We ran r²SCAN+rVV10 on one NO molecule in amorphous SiO2 with one OH group to six Si (modelled as Si36O75H6) (at one cell's bottleneck, in a ring of 10 Si and 10 O atoms, centred 2.34 Å from the nearest atom of the undisturbed glass, closest contact N to O 2.51 Å) (remark: the glass is a bond-switching model; the search can miss sites where the gas takes an electron or reacts) and found that its length of the diffusive jump over the energy barrier is 3.0 angstrom, its Δr_max of the glass atoms (initial to final state of the jump) is 0.8 angstrom, its single-hop migration barrier from the shallower site (coarser settings) is 0.12 eV and its ETS − E(deeper site) for that single hop at coarser settings is 0.18 eV.

We ran r²SCAN+rVV10 on one CH4 molecule in hydrogenated a-SiCN containing 21 atom % H (Si46N32C26H28 supercell) (at one cell's bottleneck, in a ring of 10 Si, 6 C and 4 N atoms, centred 1.82 Å from the nearest atom of the undisturbed glass, closest contact H to H 1.73 Å) (remark: the glass is a bond-switching model; for the intact gas, which may also react with the glass) and found that its length of the diffusive jump over the energy barrier is 5.7 angstrom, its Δr_max of the glass atoms (initial to final state of the jump) is 0.2 angstrom, its single-hop migration barrier from the shallower site (coarser settings) is 0.93 eV and its ETS − E(deeper site) for that single hop at coarser settings is 1.01 eV.